Calculated properties

Q: What does DFT-PBEsol give for Rh4Ni (I4/m, tetragonal) (at 10 GPa) (remark: without LO-TO splitting)?
A: The highest Γ-point phonon frequency is 259 cm⁻¹.

Task: estimate the DFT-HSE06 result for AgBSe2 (Cc, monoclinic) (at 8 GPa) (remark: doubtful; without LO-TO splitting).
Answer: highest Γ-point phonon frequency 710 cm⁻¹

Q: What does GFN1-xTB (tight binding) give for δ′-Ti2N (biaxially strained by -1% in the (100) plane) (remark: without LO-TO splitting)?
A: The highest Γ-point phonon frequency is 344 cm⁻¹.

Q: What does DFT-PBEsol give for RbScTe2 (R-3m, rhombohedral) (+1% strain along [1-100], no Poisson relaxation) (remark: without LO-TO splitting)?
A: The highest Γ-point phonon frequency is 231 cm⁻¹.